Simulation summary

At the RPBE//rev-vdW-DF2 level, Co(iPr-amd)2 adsorbed on Co/Si-terminated CoSi(100) precovered with 3.8 I per nm² (1.56 nm² cell, iPr-amd: N,N'-diisopropylacetamidinate) (remark: the same calculation in rev-vdW-DF2 missed its lab check on clean surfaces; close to its periodic image, so may depend on the cell's size; the search may have missed a lower arrangement of the layer; the clean surface was searched harder than the layer; may be bound too weakly, as this method favours another spin; it binds differently on the clean surface) shows a change in adsorption energy from the clean surface (positive if weaker) of 0.81 eV.
According to rev-vdW-DF2, Ru(CO)5 adsorbed on Ru(0001) with an O precoverage of 10.1 nm⁻² (1.59 nm² cell) (remark: this method missed its lab check on clean surfaces; an adsorbed state may be short-lived; a ligand is bound by another atom than usual; it may split as it lands) has a change in adsorption energy from the clean surface (positive if weaker) of 2.40 eV.
At the optB88-vdW//rev-vdW-DF2 level, CH2CH2I adsorbed on Mo(110) with an Cl precoverage of 8.9 nm⁻² (1.12 nm² cell) (remark: the same calculation in rev-vdW-DF2 missed its lab check on clean surfaces; the layer rearranges into a higher form than its reference, and a lower one may exist; an adsorbed state may be short-lived) shows a change in adsorption energy from the clean surface (positive if weaker) of 1.45 eV.
According to optB88-vdW//rev-vdW-DF2, RhCl(CO)2 adsorbed on Rh(211) with an Cl precoverage of 5.6 nm⁻² (1.07 nm² cell) (remark: the same calculation in rev-vdW-DF2 missed its lab check on clean surfaces; the layer rearranges into a higher form than its reference, and a lower one may exist; an adsorbed state may be short-lived; it may split as it lands) has a change in adsorption energy from the clean surface (positive if weaker) of 1.22 eV.
According to RPBE//rev-vdW-DF2, SiH3SiHSiH3 adsorbed on the Ni/Si-terminated (111) surface of NiSi at an acetylacetonate precoverage of 1.9 nm⁻² (1.54 nm² cell, acac: acetylacetonate) (remark: the same calculation in rev-vdW-DF2 missed its lab check on clean surfaces; the clean surface's cell may differ in width) has a change in adsorption energy from the clean surface (positive if weaker) of 0.71 eV.
According to r²SCAN+rVV10//rev-vdW-DF2, SiH2Cl2 on Ru/Si-terminated CsCl-type RuSi(110) precovered with 7.2 Cl atoms per square nanometre (0.97 nm² cell) (remark: the same calculation in rev-vdW-DF2 missed its lab check on clean surfaces; the layer rearranges into a higher form than its reference, and a lower one may exist; an adsorbed state may be short-lived; it may split as it lands) has a change in adsorption energy from the clean surface (positive if weaker) of 1.23 eV.
At the optB88-vdW//rev-vdW-DF2 level, Cu(P(CH3)3)(acac) adsorbed on Al-terminated θ-CuAl2(001) precovered with 5.5 C2H5 per nm² (1.83 nm² cell, acac: acetylacetonate) (remark: the same calculation in rev-vdW-DF2 missed its lab check on clean surfaces; the surface itself rearranges; an adsorbed state may be short-lived; it may split as it lands; a bond is so stretched that an adsorbate may be little more than its pieces; the clean surface was searched harder than the layer; it binds differently on the clean surface) shows a change in adsorption energy from the clean surface (positive if weaker) of 2.87 eV.
According to rev-vdW-DF2, CH adsorbed on Si-terminated tetragonal WSi2(112) precovered with 14.5 Si per nm² (1.24 nm² cell) (remark: this method missed its lab check on clean surfaces; the surface itself rearranges; the search may have missed a lower arrangement of the layer) has a change in adsorption energy from the clean surface (positive if weaker) of -0.31 eV.